DFT results

Q: What does ωB97M(2)//PBE0-D3(BJ) give for the gas-phase reaction Si(iBu)(OMe)3 → Si(OMe)3 + iBu?
A: The bond dissociation enthalpy at 298 K is 398.6 kJ/mol.